According to r2SCAN meta-GGA, a (110)-oriented surface of bcc K has a work function Φ of 2.38 eV. In the lab, it shows a work function of 2.39 eV (single crystal, (110) face).
According to r2SCAN meta-GGA, a (310)-oriented surface of Ca3GeN in Pm-3m, cubic has a work function Φ of 2.29 eV.
According to r2SCAN meta-GGA, a (110)-oriented surface of CoPt8 in I4/mmm, tetragonal has a work function Φ of 5.62 eV.
At the r2SCAN meta-GGA level, a (21-30)-oriented surface of α-Zr in P63/mmc, hexagonal shows a work function Φ of 3.30 eV. In the lab, Zr (P63/mmc) shows a work function of 4.13 eV (compact iodide-process wire after prolonged annealing, thermionic emission).
At the r2SCAN meta-GGA level, a (110)-oriented surface of Fe5Ga3Ge2 in Cmcm, orthorhombic shows a work function Φ of 4.60 eV.
At the r2SCAN meta-GGA level, a (10-14)-oriented surface of ZrTiC2 in R-3m, rhombohedral shows a work function Φ of 4.28 eV.
According to r2SCAN meta-GGA, a (02-21)-oriented surface of Ni2Ga3 in P-3m1, trigonal (treated as non-magnetic) has a work function Φ of 4.36 eV.
According to r2SCAN+D4, a (102)-oriented surface of Ho3AlC3 in Pmma, orthorhombic has a work function Φ of 2.77 eV.
At the r2SCAN meta-GGA level, a (01-12)-oriented surface of LiTi2Ir3 in P-3m1, trigonal shows a work function Φ of 4.59 eV.
At the r2SCAN meta-GGA level, the (213) surface of Pd3Cd in I4/mmm shows a work function Φ of 4.62 eV.
At the r2SCAN meta-GGA level, a (011)-oriented surface of orthorhombic NiGe (treated as non-magnetic) shows a work function Φ of 4.74 eV.
At the r2SCAN+rVV10 level, the (001) surface of La6BiS4 in Cmcm shows a work function Φ of 2.91 eV.